Simulation summary

With PET-OMat-S (machine-learned potential), we obtain for ScPdAs (space group F$\bar{4}$3m, #216) (remark: without LO-TO splitting) a maximum zone-center phonon frequency (no LO-TO splitting) of 224 1/cm.